DFT results

Within HSE06 + transition-state theory with a kT/h prefactor, a Si dangling bond (backed by three Si) near the interface of SiO2 on Si0.75Ge0.25(001) strained to Si (0.8 Å into the Si0.75Ge0.25 from interface 2, total charge 0, reaction: Si• + NH3 → Si-NH2 + H) (remark: one path at one site in one model; the bonds that change differ from those named; the released atom ends up bonded, not free; not checked against measurements) is found to have a log10 of the zero-point-corrected forward rate per second (at 125 °C) of -6.8 and a log10 of the zero-point-corrected forward rate per second (at 400 °C) of 1.5.
a dangling bond of Si3≡Si• type near the Si(001)/SiO₂ interface (0.7 Å into the Si from interface 2, total charge 0, reaction: Si• + H2 → Si-H + H) was studied in r2SCAN+rVV10 + transition-state theory with a kT/h prefactor (remark: one path at one site in one model; the released atom ends up bonded, not free; an end point may not be fully relaxed; more than one step, with one saddle converged; the same calculation in HSE06 missed its lab check), where its log10 of the zero-point-corrected forward rate per second (at 125 °C) equals -0.5, its log10 of the zero-point-corrected forward rate per second (at 400 °C) equals 5.2, its log10 of the zero-point-corrected reverse rate per second (at 125 °C) equals 2.0 and its log10 of the zero-point-corrected reverse rate per second (at 400 °C) equals 6.7.
a Si dangling bond (backed by three C) near the interface of SiO2 on the polar faces of 4H-SiC (model 3) (0.6 Å into the 4H-SiC from interface 1, the Si face, (0001), of 4H-SiC against SiO2, total charge 0, reaction: Si• + H2 → Si-H + H) was studied in r2SCAN+rVV10 + transition-state theory with a kT/h prefactor (remark: one path at one site in one model; the released atom ends up bonded, not free; the reactants have a lower arrangement; the same calculation in HSE06 missed its lab check), where its log10 of the zero-point-corrected forward rate per second (at 125 °C) equals 9.2 and its log10 of the zero-point-corrected forward rate per second (at 400 °C) equals 10.9.